Simulation summary

According to r²SCAN, a (100) slab of AgCu₂Sn in Pmn2₁, No. 31 (film thickness 4.4 Å) (remark: doubtful) has a density of states within about 0.2 eV of the Fermi energy of 0.374 states/eV per atom.